HSE06-D3(BJ)//r2SCAN+rVV10 predicts that the etch reaction GaF3(s) + 2 Hacnac(g) → GaF(acnac)2(g) + 2 HF(g) (acnac = 4-iminopent-2-en-2-olate) of periodic bulk crystal of GaF3 [R-3c] (remark: only r2SCAN+rVV10 has a lab check's verdict) has an energy change of the overall reaction per etched atom of 1.35 eV.
ωB97X-D3(BJ) predicts that the gas-phase ligand exchange Ta(N(CH3)2)5 + AlH(CH3)2 → TaH(N(CH3)2)4 + Al(N(CH3)2)(CH3)2 has an interatomic distance R(Ta-H) of the newly created bond in the first product of 1.78 Å, a Ta–H Mayer bond order in the first product (new bond) of 0.99, a Hirshfeld charge of Ta in the first product of 0.65 e, a distance between the newly bonded Al and N atoms in the second product of 1.78 Å, a MBO of the newly formed Al–N bond in product 2 of 1.14 and an Al Hirshfeld charge (product 2) of 0.57 e.
r2SCAN+rVV10 gives polar orthorhombic (Pca21) HfO2 with Mg on 6.25% of the cation sites and W on 6.25% of the cation sites (stress-free, one quasi-random Hf28Mg2W2O64 cell) an average QTAIM atomic charge of Mg of 1.78 e, an average QTAIM atomic charge of Hf of 2.73 e, an average QTAIM atomic charge of W of 3.14 e and an average QTAIM atomic charge of O of -1.35 e.
r2SCAN+rVV10//rev-vdW-DF2 gives the elementary step Co(CO)4* → Co(CO)3* + CO* on CoSi(100) (Co/Si termination) precovered with 2.6 N(CH3)2 per nm² (1.17 nm² cell) (remark: the same calculation in rev-vdW-DF2 missed its lab check on clean surfaces' barriers; the energy of spin polarization is rev-vdW-DF2's; an adsorbed state may be short-lived; it may split as it lands; the barrier may be too high, as the path starts above the reactants' lowest state; the saddle is mainly another motion than the bond's breaking; the slab's lower magnetic state isn't used) a forward activation barrier from the adsorbed reactant of 0.40 eV.
PBEsol ΔSCF on HSE06 geometries gives an O atom (bonded to 2 Si at 1.63 to 1.70 Å with an angle of 132°; 1.6 Å from the defect's centre; 0.7 Å into the amorphous Si3N4 from the interface) at a regular Si atom (as a self-trapping site) (charge -2; 1.0 Å into the amorphous Si3N4 from the interface) in a stack of SiO2-covered Si3N4 (remark: atoms' shifts narrowly missed their lab check; one small model of the interface; a lower structure may be missing) an O 1s core-level shift relative to the same atom in the defect-free structure of -1.77 eV, an O 1s chemical shift due to initial-state effects, relative to the same atom in the defect-free system of -1.64 eV and a final-state (screening) contribution to the O 1s binding energy shift relative to the same atom in the defect-free structure of -0.13 eV.
r2SCAN with semicore states predicts that a Zn atom (bonded to 5 O at 1.96 to 2.49 Å) in non-crystalline In-Zn oxide of metal composition In:Zn = 1:2 (defect-free, quenched sample 3) (remark: such values missed their lab check; a learned potential made the glass) has a nuclear quadrupole coupling constant C_Q of ⁶⁷Zn of -11.9 MHz.
HSE06 on r2SCAN+rVV10 geometries predicts that monoclinic P21/c HfO2 with 6.25% cation-site Sc doping and 1.56% of O sites vacant for charge compensation (clamped to the polar phase's (111) plane at -1% biaxial strain, in its own lowest orientation, one quasi-random Hf30Sc2O63 cell) (remark: not checked against measurements; the monoclinic phase is strongly distorted) has a total energy difference with respect to the Pca2_1 ferroelectric film of -6.8 meV per formula unit.
harmonic transition-state theory on r2SCAN+rVV10//rev-vdW-DF2 predicts that the reaction Ir(CO)* → Ir* + CO* on Ir(100) (remark: the same calculation in rev-vdW-DF2 missed its lab check on barriers) has a base-10 logarithm of the forward reaction rate constant in s⁻¹ at 200 °C of 7.5, a base-10 logarithm of the forward reaction rate constant in s⁻¹ at 300 °C of 8.4, a base-10 logarithm of the forward reaction rate constant in s⁻¹ at 400 °C of 9.0 and a log10 of the reverse rate constant in s⁻¹ at 300 °C, per site at unit coverages of 7.7.
r²SCAN gives substitutional Ti on the Ge site at the 90° Shockley partial dislocation in Ge [Fd-3m] (Burgers vector 1/6⟨112⟩, line along ⟨110⟩, glide plane (111), core structure: glide set, with the double-period reconstruction, one defect per 16.1 Å of line) (remark: this method missed its lab check in Si) a defect–dislocation interaction energy at defect charge q = -1, with attraction counted as positive of 1.30 eV and a defect–dislocation interaction energy at defect charge q = 0, with attraction counted as positive of 1.03 eV.
HSE06 on r2SCAN+rVV10 geometries predicts that monoclinic P21/c Hf0.5Zr0.5O2 co-doped with Y (6.25%) and P (6.25%) on the cation sublattice (stress-free, one quasi-random Hf14Zr14Y2P2O64 cell) (remark: not checked against measurements) has an offset of the highest occupied level from that of the polar Pca2_1 phase, aligned at the anions of -0.10 eV and an E_CBM − E_CBM(polar Pca21 phase), aligned at the anions of -0.25 eV.
r2SCAN+rVV10 gives the etch step *Zn + *SH + HCl(g) + H2O(g) → *Zn-Cl + H2O(g) + H2S(g) (HCl turning SH into H2S, with H2O as the proton's relay) on zinc-blende ZnS(110) with one H2S per top-layer Zn, one third dissociated into SH and H (1.22 nm² cell) (remark: the reference surface relaxed to a lower form) a ΔZPE of activation from the adsorbed state of -0.01 eV, a zero-point energy correction to the transition-state energy, relative to the separated reactants of 0.13 eV, a ZPE correction to the coadsorption energy of the two reactant molecules before reaction of 0.13 eV and a ZPE correction to the reaction energy (separated reactants → separated products) of 0.00 eV.
optB88-vdW//rev-vdW-DF2 gives the reaction SiClF3* → SiF3* + Cl* on Si-terminated tetragonal WSi2(112) precovered with 9.6 F per nm² (1.24 nm² cell) (remark: not checked against measurements; the surface itself rearranges; the layer rearranges into a higher form than its reference, and a lower one may exist; an adsorbed state may be short-lived; may include a further rebuilding of the surface) a reaction energy at infinite separation of the adsorbed species of 0.27 eV.
DD-PBE0 on HSE06 geometries predicts that the aluminum–silicon complex (AlY–SiY) in cubic Y2O3 (charge 0, spin 1/2, on the Y site with 6 O at a mean 2.28 Å and the Y site with 6 O at a mean 2.28 Å, about C1 symmetry, nucleus: O with 4 Y at 2.22 to 2.37 Å, 2.37 Å from the atom with the most spin) (remark: this charge is never the stable one) has an isotropic hyperfine interaction with the oxygen-17 nucleus of -17.1 MHz, an axial component of the ¹⁷O hyperfine tensor, (A∥ − A_iso)/2 of -3.08 MHz, an e²qQ/h for ¹⁷O of -0.96 MHz and an integrated spin magnetization in the atom's Voronoi volume of 0.060 electrons.
PBEsol ΔSCF on r2SCAN geometries gives a W atom (bonded to 12 W at 2.61 to 3.30 Å; 3.4 Å from the defect's centre; 1.5 Å into the electrode from the electrode's outer plane that the polarization points towards) at Al on W's site (0.6 Å outside the electrode's outer plane that the polarization points towards) in a stack of metal–insulator–metal stack of o-Hf0.5Zr0.5O2 and two W(001) contacts, enriched in oxygen by 6.0 atoms per nm² (remark: atoms' shifts narrowly missed their lab check; one small model of the interface; the stack has a lower, rebuilt form) a Fermi-level-referenced W 4f7/2 binding energy (calibrated with one measured line) of 30.97 eV, a W 4f XPS chemical shift from the mean line of the electrode interior in the defect-free stack of -0.08 eV, an initial-state component of the W 4f binding-energy shift, referenced to the average peak position inside the electrode in the defect-free structure of -0.05 eV and a screening contribution to the W 4f binding-energy shift, referenced to the average inside the electrode of the defect-free stack of -0.03 eV.
optB88-vdW on rev-vdW-DF2 geometries gives an ordered monolayer of the alcohol C10H5F17O (R-OH → RO* + H*, R = 1H,1H,2H,2H-perfluorodecyl, H* on a surface anion) on bare (100) surface of MgO (remark: this kind of calculation missed its lab check; at one density or more, protons moved, so the layer isn't quite the equation's product) a SAM packing density with the lowest energy per adsorbate (2.84 vs 3.25 vs 3.79) of 3.25 molecules/nm².
GGA-PBEsol gives perovskite BaTiO3 with 1 Y for Ti and 1 interstitial H in 8 formula units (lowest arrangement found, stress-free, space group P1, pseudocubic axes a ≤ b ≤ c) (remark: the same calculation in PBEsol on the r2SCAN+rVV10 structure missed its lab check) an optical dielectric constant along the a axis of 5.49, an ε∞ along b of 5.34 and an ε∞ along c of 5.21.
RPBE//rev-vdW-DF2 gives Rh(CH2CHCH2)3* dissociation into Rh(CH2CHCH2)2* and CH2CHCH2* on Rh(211) with 7.3 preadsorbed CO per nm² (1.78 nm² cell) (remark: an adsorbed state may be short-lived; the reactant is unbound in this method, so this means little) a forward activation barrier from the adsorbed reactant of 0.06 eV.
r2SCAN+rVV10 gives the band of the N-C stretch of CH3 bonded to N (mixed with the C-C stretch of CH3 bonded to C; 3 modes per cell) at the reacting site after the step Si-H* + Hf(NEtMe)4 → Si-Hf(NEtMe)3* + HNEtMe on Si0.5Ge0.5(100)-(2×1), with one H on each dimer atom (1.2 nm² cell) (remark: one random arrangement of the alloy; the product may have lower forms) a lower end of the band's harmonic frequency range of 982 cm-1 and a highest harmonic frequency in the band of 1005 cm-1.
HSE06-D3(BJ)//r2SCAN+rVV10 with a ωB97M-V cluster correction gives the reaction N-H* + AlCl3 → N-AlCl2* + HCl (first ligand exchange) on Si(100)-2×1 slab with one NH2 on every dimer atom on one side of the row and one H on every dimer atom on the other (1.18 nm² cell) (remark: r2SCAN+rVV10 missed its lab check on barriers; the saddle may be that of another motion) an activation energy Ea measured from the adsorbed state of 0.91 eV, a TS energy relative to isolated reactants of -1.24 eV, a reverse activation energy from an intermediate of 0.29 eV and a largest energy rise from any state to any later state along the reaction coordinate, including product desorption of 1.26 eV.
r²SCAN gives diffusion of the Si self-interstitial along the Σ5 (310)[001] symmetric tilt grain boundary in fluorite CoSi2 (remark: not checked against measurements; the defect's lowest form includes an antisite, and might come apart; a path might leave an antisite behind) an Em along [001] of 1.39 eV.
PBEsol on rescaled r2SCAN geometries predicts that the phosphorus interstitial (P_i) in Ti [P63/mmc] (most stable site, P next to 6 Ti, P taken from PH3 with release of H2) (remark: not checked against measurements) has an energy of solution ΔE_sol (ZPE not included) of -1.05 eV and an E_sol incl. r2SCAN ZPE of -1.21 eV.
optB86b-vdW predicts that the AbA–BcB stacking of bilayer MoSSe with its Se-Mo-S sheets in Se-to-Se contact (at -4% biaxial strain, sites lettered from the bottom, anions in capitals) (remark: not checked against measurements) has an E_VBM − E_vac (top side) of -6.053 eV and an E_CBM w.r.t. the vacuum above the top surface of -4.808 eV.
HSE gives the germanium–vacancy complex (GeAl–VN) in wurtzite AlN [P63mc] (charge -3, spin 1/2, about Cs symmetry, nucleus: Ge with 3 Al at 2.34 to 2.37 Å, part of the defect and with the most spin) (remark: the isotropic part lacks core polarization) a germanium-73 hyperfine tensor eigenvalue closest to zero of -354 MHz, a ⁷³Ge A-tensor principal component (second largest in magnitude) of -355 MHz and a largest-magnitude principal value of the ⁷³Ge hyperfine tensor of -401 MHz.
HSE gives the magnesium–vacancy complex (MgTi–VO) in tetragonal SrTiO3 (charge +1, spin 1/2, on the O site with 4 Sr and 2 Ti at a mean 2.49 Å, about C1 symmetry, nucleus: O with 2 Ti at 1.95 to 2.23 Å and 3 Sr at 2.63 to 2.89 Å, with the most spin, mean of 2 alike) (remark: this charge is never the stable one; some of the distortion may be the host's own) a ¹⁷O principal hyperfine coupling constant (smallest in magnitude) of 26.8 MHz, a ¹⁷O A-tensor eigenvalue of intermediate magnitude of 28.6 MHz, a ¹⁷O principal hyperfine coupling constant (largest in magnitude) of -198 MHz and an A_iso^core(¹⁷O) of 65.8 MHz.